Simulation summary

## hydroxylated monoclinic HfO2(001) surface (7.6 bridging OH/nm²), surface Hf atom (bonded to 6 O, and to Cl of the adsorbate; 1.1 Å below the adsorbate-free surface's top heavy atom) beside reacted SiMe3Cl (split into C3H9Si (on O) and Cl (on Hf)), adsorbed at a surface density of 0.95 × 10¹⁴ per cm²
r2SCAN ΔSCF on r2SCAN+rVV10 geometries results
remark: its lab check passed, but had no case like this; its calibration, in a metal, may not carry over; other products may be lower; less sure for a transition metal in a compound
Hf 4f7/2 BE (vs. E_vac of the adsorbate-free surface, one-point calibration to experiment): 21.29 eV